Calculated properties

## the gas-phase abstraction Pt(CH3)2(CO)2 + O → Pt(CH2)(CH3)(CO)2 + OH
transition-state theory with Eckart tunneling on r2SCAN-D4//ωB97X-D3(BJ) results
remark: not checked against measurements
decadic logarithm of the reaction rate constant in cm³ per molecule per second at 100 °C in the high-pressure limit: -9.3
decadic logarithm of the reaction rate constant in cm³ per molecule per second at 200 °C in the high-pressure limit: -9.4
decadic logarithm of the reaction rate constant in cm³ per molecule per second at 300 °C in the high-pressure limit: -9.6
decadic logarithm of the reaction rate constant in cm³ per molecule per second at 400 °C in the high-pressure limit: -9.8

## reactant complex of the gas-phase abstraction Co(acac)2 + O → Co(CH3C(O)CHC(CH2)O)(acac) + OH, sextet; acac: acetylacetonate
ωB97M-V//ωB97X-D3(BJ) results
remark: not checked against measurements
ΔH_298 with respect to the isolated reactants: -85.4 kJ/mol

## short-circuited Rh(001)/KNbO3(001)/Rh(001) capacitor with a tetragonal P4mm film, 16-cation-plane film, NbO2-terminated at the bottom and KO-terminated at the top, Rh (fcc) strained to the film in-plane lattice, sharp interfaces, single domain, polarization up, toward the top electrode
TASK on r2SCAN+rVV10 geometries results
remark: not checked against measurements; sensitive to the k-mesh; a band edge is near the Fermi level in r2SCAN+rVV10, so carriers may spill into the film
out-of-plane electric field in the film (negative when opposite to the polarization): -0.6 MV/cm

## amorphous In-Zn oxide (In:Zn = 1:1), In atom (bonded to 5 O at 2.09 to 2.24 Å), defect-free, quenched sample 7
LAK on r2SCAN geometries results
remark: such values missed their lab check, which had only other elements; a learned potential made the glass
QCC C_Q for In-115: 226 MHz